{"compound": "C14 YOs2", "space_group": "P6_3/mmc, hexagonal", "method": "DFT-HSE06", "remark": "not checked against measurements; the lattice has imaginary phonons at 295 K in one or more functionals; this method has a lower state, which isn't used", "spin-summed Fermi surface area [Å⁻²]": 25.2, "average carrier speed at the Fermi level [×10⁵ m/s]": 3.97, "DOS at E_F [states/(eV atom)]": 0.871}